{"formula": "Cd2Ba2P2O", "sg": "I4/mmm, No. 139", "case": "using the Ba2Sr2P2O cell parameters", "xc": "LDA", "density of states within about 0.2 eV of the Fermi level [states/eV per atom]": 0.296}